MnP-type platinum silicide, (010) slab, slab thickness = 9.0 Å by DFT (LDA) -> mean distance to the nearest neighbour 2.370 Å, distance between the film's outermost nuclei 7.162 Å, shortest distance between two atoms 2.329 Å
V₂MoReS₈, free-standing 2D crystal by DFT-PBE -> mean distance to the nearest neighbour 2.361 Å, height between the outermost atoms 3.049 Å, lattice constant a 6.319 Å, lattice constant b 10.99 Å, mean distance from Mo to its 6 nearest neighbours 2.399 Å, mean distance from V to its 6 nearest neighbours 2.356 Å
HfZr [No. 187], (112̄0) slab, slab thickness = 6.3 Å by DFT-PBEsol -> mean distance to the nearest neighbour 2.975 Å, distance between the film's outermost nuclei 4.463 Å, shortest distance between two atoms 2.972 Å
ferroelectric LiTaO3 [R3c], (11-20) surface, 10.3 Å film by DFT-PBEsol -> mean distance to the nearest neighbour 1.897 Å, distance between the film's outermost nuclei 9.694 Å, shortest distance between two atoms 1.795 Å
rock-salt lead(II) telluride [No. 225], (001) slab, slab thickness = 12.9 Å by DFT-PBEsol -> mean distance to the nearest neighbour 3.054 Å, distance between the film's outermost nuclei 9.762 Å, shortest distance between two atoms 3.035 Å
WMo [Imma], (010) surface, 8.9 Å film by DFT-PBEsol -> mean distance to the nearest neighbour 2.652 Å, distance between the film's outermost nuclei 6.522 Å, shortest distance between two atoms 2.645 Å
IrNiGeSi [No. 31], (100) slab, slab thickness = 3.5 Å by DFT-PBE -> mean distance to the nearest neighbour 2.321 Å, distance between the film's outermost nuclei 2.948 Å, shortest distance between two atoms 2.265 Å
tetragonal zircon BVO [No. 141], (110) slab, slab thickness = 10.5 Å by DFT-PBE -> mean distance to the nearest neighbour 1.821 Å, distance between the film's outermost nuclei 9.803 Å, shortest distance between two atoms 1.673 Å